Computed values

C in Fd-3m, Pd on C's site, net spin 1 μB at charge +1 and 2 μB at charge 0 by r2SCAN (remark: the spin is unsure; such values missed their lab check) => emission width at 0 K (hole capture at charge 0) 0.17 eV
monoclinic HfO2 in P21/c, complex of sulfur on the oxygen site and an interstitial hydrogen atom, on the O site with 3 Hf neighbours at a mean 2.08 Å, net spin 1 μB at charge 0 and 0 μB at charge -1 by HSE06 (remark: one charge is never the lowest (negative U); such values missed their lab check) => emission width at 0 K (electron capture at charge 0) 0.61 eV
Si-I, complex of substitutional germanium and an interstitial copper atom, net spin 0 μB at charge +1 and 1 μB at charge 0 by DD-r2SCAN (remark: such values missed their lab check) => emission width at 0 K (electron capture at charge +1) 0.04 eV, emission width at 0 K (hole capture at charge 0) 0.04 eV
theta-Al2O3, nitrogen on the oxygen site, on the O site with 3 Al neighbours at a mean 1.79 Å, net spin 1 μB at charge 0 and 0 μB at charge -1, in a metastable form at charge -1 by HISS (remark: such values missed their lab check) => emission width at 0 K (electron capture at charge 0) 0.78 eV, emission width at 0 K (hole capture at charge -1) 0.77 eV
4H-SiC in P63mc, vacancy of Si next to interstitial F, on the hexagonal site of Si, net spin 0 μB at charge +1 and 1 μB at charge 0 by HISS (remark: the same atoms are lower as another defect; the spin is unsure; such values missed their lab check) => emission width at 0 K (electron capture at charge +1) 0.41 eV
hexagonal La2O3, antimony on the lanthanum site, net spin 1 μB at charge -1 and 0 μB at charge -2, in a metastable form at charge -1 by DD-r2SCAN (remark: one charge is never the lowest (negative U); such values missed their lab check) => emission width at 0 K (electron capture at charge -1) 0.46 eV